According to DFT (PBEsol), AlGa₃In₂Sb₆ (space group Pmm2) (biaxially strained by -2.4% in the (100) plane) has a longest In bond length in the first coordination shell of 2.773 angstrom and a relative change in the (100) interplanar spacing of 1.985 %.

According to DFT (PBEsol), AuIn2Sb2 (space group P-1) (-1.5% biaxial strain in the (001) plane) has a longest In bond length in the first coordination shell of 3.767 angstrom and a relative change in the (001) interplanar spacing of 0.801 %.

At the DFT (PBE) level, InYSi₂O₇ (space group C2) (uniaxial strain ∥ [001]: -3%) shows a longest In bond length in the first coordination shell of 2.215 angstrom and an avg. transverse strain εT of 1.018 %.

At the r2SCAN meta-GGA level, In₄CuAg₃ (space group Pmm2) shows a longest In bond length in the first coordination shell of 3.412 angstrom.